## Zn(OCN)<sub>2</sub> in #12
r2SCAN+rVV10 results
ρ: 2.91 g/cc
E<sub>coh</sub>: 5.24 eV/atom

## K<sub>2</sub>NaNi<sub>3</sub>O<sub>6</sub> in #12
r2SCAN+U results
calculated band gap E<sub>g</sub>: 0.87 eV

## LiCuS in #67
HSE06 results
calculated band gap E<sub>g</sub>: 2.25 eV
expt.: LiCuS (phase not stated): optical gap 2.5 eV (forbidden direct transition assumed, sputtered film, optical transmission and reflection)

## CsGeBrCl<sub>2</sub> in #8
r2SCAN+rVV10 results
ρ: 3.68 g/cc
energy relative to competing phases: 0 meV atom⁻¹
E<sub>coh</sub>: 3.25 eV/atom

## CaFe4Au3O12 in Im-3
r2SCAN+U results
ρ: 7.99 g/cc
energy relative to competing phases: 41 meV atom⁻¹
electronic DOS g(E<sub>F</sub>): 0.67 per eV per atom

## DyLuS<sub>3</sub> in #146, gap: HSE06, wavelength: 589, thickness: 500
PBE with independent particles and HSE06's gap results
ε<sub>∞</sub> (IPA): 5.80

## Cs<sub>2</sub>FeO<sub>4</sub> (caesium ferrate) in #164
r2SCAN+rVV10 results
max. atomic moment: 1.28 μB
saturation magnetization: 0.00 T
energy advantage of parallel spin alignment over the best alternative arrangement: -1 meV per magnetic atom

## AgMnPdF<sub>5</sub> in #6
r2SCAN+U results
max. atomic moment: 4.20 μB
saturation magnetization: 0.00 T
energy advantage of parallel spin alignment over the best alternative arrangement: -103 meV per magnetic atom